First-principles data

When the complex formed by an Al atom occupying a Zr lattice site and a Sc atom occupying a Zr lattice site (AlZr–ScZr) in monoclinic ZrO₂ (charge -1, spin 1/2, about C1 symmetry, nucleus: Zr with 7 O at 2.05 to 2.30 Å, 4.76 Å from the atom with the most spin) is calculated with PBEsol on HSE06 geometries (remark: this charge is never the stable one; the isotropic part lacks core polarization), the b(⁹¹Zr) (axial hf coupling, A∥ = a + 2b) is -0.56 MHz.
When the complex formed by a F atom occupying an O lattice site and an Y atom occupying a Zr lattice site (FO–YZr) in ordered Hf₀.₅Zr₀.₅O₂ in Pc, No. 7 (polar orthorhombic phase, Hf and Zr in alternate (001) planes, charge -1, spin 1/2, on the O site with 1 Hf and 2 Zr at a mean 2.11 Å, about C1 symmetry, nucleus: Zr with 6 O at 2.11 to 2.40 Å and 1 F at 2.19 Å, with the most spin) is calculated with DD-PBE0 on HSE06 geometries (remark: hardly checked against measurements for such a metal; this charge is never the stable one; the orbital term is left out, and may be large; the isotropic part lacks core polarization), the b(⁹¹Zr) (axial hf coupling, A∥ = a + 2b) is -13.2 MHz.